First-principles data

| Formula | Space group | Case | Functional | Remark | ²⁷Al isotropic hyperfine coupling constant [MHz] | b(²⁷Al) = (A_∥ − A_iso)/2 [MHz] |
|---|---|---|---|---|---|---|
| wurtzite AlN | P63mc | Li on Al's site next to Sc on Al's site, charge -1, spin 1/2, about Cs symmetry, nucleus: Al with 4 N at 1.85 to 1.91 Å, 1.85 Å from the atom with the most spin, mean of 2 alike | DD-PBE0 on HSE06 geometries | the isotropic part lacks core polarization | -25.2 | 1.08 |
| α-alumina | - | Zr–Y defect pair (Zr_Al–Y_Al), charge 0, spin 1/2, about C3 symmetry, nucleus: Al with 6 O at 1.84 to 2.01 Å, 3.52 Å from the atom with the most spin, mean of 3 alike | DD-PBE0 on HSE06 geometries | the isotropic part lacks core polarization | 3.61 | 0.56 |
| hafnon (hafnium silicate) | - | F–Al defect pair (F_O–Al_Si), charge -1, spin 1/2, about Cs symmetry, nucleus: Al with 3 O at 1.70 Å and 1 F at 1.74 Å, part of the defect, 3.84 Å from the atom with the most spin | PBEsol on HSE06 geometries | this charge is never the stable one; the isotropic part lacks core polarization | -0.01 | 0.16 |
| ferroelectric orthorhombic hafnium oxide | - | H–Al defect pair (Hᵢ–Al_Hf), charge -1, spin 1/2, about C1 symmetry, nucleus: Al with 6 O at 1.87 to 2.04 Å, part of the defect, 3.9 Å from the atom with the most spin | r²SCAN on HSE06 geometries | this charge is never the stable one; the electron may be partly the host's own; the isotropic part lacks core polarization | 0.93 | 0.34 |